Computed values

Task: estimate the r²SCAN result for a (001) slab of intermetallic Ti<sub>4</sub>Nb<sub>2</sub>Mo (film thickness ca. 12 Å, Miller–Bravais indices {11-20} in the hexagonal parent, Cr substitution at the outermost Nb positions).
Answer: vacuum work function 4.2 eV